At the HSE level, the (10-10) surface of CoMoAs2 (space group P63/mmc) (14.8 Å film) (remark: doubtful: it includes the strain energy of another functional's geometry) shows a surface energy of 1.82 J/m2.
At the r²SCAN level, Hf substituting for Nb in NbS (space group P-3m1) (1 in 18) shows a density of states within about 0.4 eV of the Fermi level of 0.589 states/eV per atom.
According to rMS-RPBEl, tin substituting for copper in Ba2CuO3 (space group No. 71) (1 out of 5) has a density of states within about 0.4 eV of the Fermi level of 0.168 states/eV per atom.
According to TM, bromine substituting for sulfur (site 1 of 8) in Hf2NbS8Zr (space group No. 156) (1 out of 32) has a density of states within about 0.4 eV of the Fermi level of 0.308 states/eV per atom.
At the rMS-RPBEl level, CdGa11Sc4 (space group No. 40) (widely separated impurity pair) shows a density of states within about 0.4 eV of the Fermi level of 0.347 states/eV per atom.
According to LDA, a neutral Ge vacancy (site 2 of 5) in SnGe11 (space group C222) (24-atom cell, Sn-rich) has a defect formation energy of 2.47 eV.
According to GGA-PBEsol, Au5Cu4Al (space group P4/mmm) has a density of states within about 0.4 eV of the Fermi level of 0.292 states/eV per atom.
According to HSE, boron substituting for gallium (site 1 of 3) in Ga6InSb7 (space group No. 1) (1 out of 12) (remark: doubtful: the cell isn't fully relaxed) has a substitution energy of 1.80 eV.
According to N12-SX, the (11-20) surface of Ti3Pt2NiGe3 (space group P3m1) (8.2 Å film) has an ionization energy of 4.16 eV.
According to r²SCAN, yttrium substituting for niobium in hexagonal B2Nb (Y doping level: 6.25%) has a lattice constant a of 3.111 Å, a lattice constant c of 3.354 Å, a mean distance from the doped site to its 12 nearest neighbours of 2.496 Å and a change in volume per atom of 1.484 %.
At the HSEsol+SOC level, the (010) surface plane of double perovskite La2LiO6Sb (film 5.7 angstroms in thickness) shows an ionization energy of 6.31 eV.
At the HSE06+D3(BJ) level, BiTe2 (space group No. 12) shows a theoretical smallest direct gap of 0.727 eV and a hole mass (harmonic mean over directions) of 0.161 m_e.
At the r²SCAN level, a film with its surfaces parallel to the (110) planes of AuCaPtSr (ca. 8 Å thick, outermost gold exchanged for silver) shows a density of states within about 0.2 eV of the Fermi level of 0.435 states/eV per atom.
Experiment gives undoped Cu2GeHgS4 (high-temperature orthorhombic, Pmn21) a band gap of 1.6 eV. According to HSE, phosphorus substituting for sulfur (site 3 of 3) in wurtzite-stannite Cu2GeHgS4 (1 out of 16) has a theoretical widest gap near the Fermi level of 1.068 eV and a theoretical gap between filled and empty levels of 0.000 eV.
According to HISS, a film with its surfaces parallel to the (0001) planes of Ba2F6Ni (thickness ≈ 9 Å, indices referred to the ordered cell, Ca substituted for the outermost Ba) has an ionization energy of 8.69 eV.
At the EV93 level, the (100) surface plane of P3W2 (space group No. 12) (film 10.4 angstroms in thickness) shows a theoretical band gap of 0.00 eV.
According to DD-r2SCANH+SOC, germanium substituting for silicon in Cu2MgSiTe4 (space group No. 121) (1 out of 4) has a theoretical widest gap near the Fermi level of 1.006 eV and a theoretical gap between filled and empty levels of 1.006 eV.
At the HSE03 level, the (11-20) surface plane of AuCMn2 (space group No. 166) (film 8.6 angstroms in thickness) (remark: doubtful) shows a work function of 4.18 eV.
At the HSE12s level, AlGa5Mg6 (space group No. 71) shows a density of states within about 0.4 eV of the Fermi level of 0.304 states/eV per atom.
According to GGA-PBEsol, Ir4Sc3Ti (space group No. 123) has an energy of formation of -0.95 eV/atom.
At the r²SCAN level, the (10-11) surface plane of NiPd2Sn4 (space group No. 166) (film 14.4 angstroms in thickness) shows a density of states within about 0.2 eV of the Fermi level of 0.446 states/eV per atom.
According to r²SCAN, V substituting for Sn in Ag2HgSnSe4 (space group Pmn21) (1 in 4) has a lattice constant a of 8.409 Å, a lattice constant b of 7.442 Å, a lattice constant c of 7.071 Å, a mean distance from the doped site to its 4 nearest neighbours of 2.363 Å and a change in volume per atom of -1.905 %.
According to r2SCAN+D3(BJ), a neutral vacancy on the yttrium sublattice (site 2 of 3) in AlN8ScY6 (space group No. 166) (48-atom simulation cell) (remark: doubtful: the moment doesn't fit the electron count, so bands are partly filled on this k-mesh) has a theoretical widest gap near the Fermi level of 0.770 eV and a theoretical gap between filled and empty levels of 0.000 eV.
According to GGA-PBEsol, MoO4Sm (space group No. 141) has a density of 5.548 g/cm³, a mean distance to the nearest neighbour of 1.893 Å, a lattice constant a of 7.490 Å, a lattice constant c of 6.622 Å and a mean distance from Mo to its 4 nearest neighbours of 1.789 Å.